Calculated properties

- GaAl3P3As [Amm2], neutral As antisite on the Al site (next to 4 P), 32-site supercell, all Δμ = 0 relative to the elemental phases: r2SCAN defect formation energy 3.07 eV
- zircon-type ScAsO4 [I41/amd], (110) surface, 4.8 Å film: SCAN (remark: doubtful: it includes the strain energy of another functional's geometry) surface energy 0.98 J/m²
- Ba3MgFe2O9 [P-3m1], neutral Fe vacancy, 30-site supercell, all Δμ = 0 relative to the elemental phases: r²SCAN+rVV10 defect formation energy 9.24 eV
- BaCdAsF [P4/nmm]: PET-MAD-S 1.6 (machine-learned potential) energy of formation -2.11 eV per atom
- Mo2Se3Te [Pm]: r²SCAN+D3(BJ) lattice constant a 6.094 Å, lattice constant b 3.319 Å, lattice constant c 6.625 Å
- Cr7Ge [P4/mmm], middle pair: MS-PBEl (remark: doubtful: the reference from which the result counts may be unsound) interaction energy of the pair (negative for attraction) 2.481 eV
- Ti2NbAl3 [P-3m1], (11-20) face, 4.5 Å slab: BEEF-vdW (remark: doubtful: it includes the strain energy of another functional's geometry) surface energy 1.67 J/m²
- Y5Si3 [P63/mcm], Ir substituting for Si, 1 in 12: PET-OMat-S (machine-learned potential) substitution energy 0.26 eV
- LuScMn2Ru2Si4 [C222]: PBEsol volume 15.2 Å³ per atom
- Ca3ZnO4 [Cmmm], neutral O vacancy (next to 5 Ca and 1 Zn), 32-site supercell, all Δμ = 0 relative to the elemental phases: r2SCAN defect formation energy 6.29 eV
- CaAgGe2 [P21/m], (010) surface, 8.5 Å film: r2SCAN density of states within about 0.2 eV of the Fermi level 0.434 states/eV per atom
- CsB3H3 [Fm-3m], Si substitutional on B, substituted fraction x = 1/24: rSCAN net spin moment of the cell 1 μB, largest spin moment on one atom 0.084 μB
- ZrGaAl2 [I4/mmm], neutral Ga antisite on the Al site, 36-atom simulation cell: PBEsol+SOC density of states within about 0.4 eV of the Fermi level 0.329 states/eV per atom
- Ac2NOCl [P3m1], neutral N self-interstitial, 30-atom simulation cell: HSE06 (remark: doubtful) computed widest gap near the Fermi level 1.380 eV
- Sb4S3Te3 [P2/m], 2D sheet, 1L: r²SCAN+D3(BJ) cleavage energy 0.33 J/m²
- Ti3Mo2 [R-3m], (0001) surface, 4.6 Å film: HSE12s (remark: doubtful: it includes the strain energy of another functional's geometry) surface energy 2.46 J/m²